Calculated properties

| Compound | Symmetry | System | Method | Remark | Result |
|---|---|---|---|---|---|
| Hf3S5Te | P3m1 | Sb substituting for Te, 1 in 4 | rVV10 | - | N(E) within ~0.4 eV of EF 0.231 states/eV per atom |
| orthorhombic Al2ZnCu2 | #59 | (100) surface, 8.1 Å thick | optB86b-vdW | - | N(E) within ~0.2 eV of EF 0.351 states/eV per atom |
| monoclinic ScY4SiTe5 | #12 | - | BEEF-vdW | - | N(E) within ~0.4 eV of EF 0.274 states/eV per atom |
| AlCu2Ba | - | (10-10)-oriented slab, thickness t ≈ 7 Å (ordered-cell indices), Au substitution at the outermost Cu sites | LDA | doubtful | N(E) within ~0.2 eV of EF 0.540 states/eV per atom |
| CoPtF6 | R-3 | (10-10) surface, 7.2 Å film | r²SCAN | - | E_surf 0.90 J m-2 |
| antifluorite Li2S | Fm-3m | (110) surface, 16.0 Å film | vdW-DF | doubtful: it includes the strain energy of another functional's geometry | E_surf 0.67 J m-2 |
| hexagonal Ir | #194 | (0001) surface, 6.6 Å thick | optPBE-vdW | - | N(E) within ~0.2 eV of EF 1.625 states/eV per atom |
| rhombohedral Ag3NO3Se | #161 | germanium substituting for oxygen (Ge_O), 1 out of 12 | r²SCAN | - | a-axis length 8.383 Å; cell parameter along the c axis 11.99 Å; mean distance between the dopant and the closest atom 1.905 Å; relative change in volume per atom 4.443 % |